Q: What does r2SCAN+SOC give for the ordered Ba₀.₅Ca₀.₅ (100) surface (space group P4/nmm) (11.7 Å film)?
A: The vacuum work function is 2.47 eV.

Task: estimate the DFT-r2SCAN result for the NiPdGe (10-10) surface (space group P-62m) (10.8 Å film).
Answer: vacuum work function 4.65 eV

Q: What does DFT-r2SCAN give for the AlMg₂Ca₃ (110) surface (space group P4/mmm) (5.4 Å film)?
A: The vacuum work function is 2.96 eV.

Q: What does DFT-r2SCAN give for the SnAuCa₄N₂ (010) surface (space group Amm2) (8.7 Å film)?
A: The vacuum work function is 3.03 eV.